First-principles data

Formula & Symmetry & Functional & Average nearest-neighbor distance at the 9-coordinate Cs site [Å] \\
\hline
CsAuBr3 & C2/m & DFT (PBE) & 4.043 \\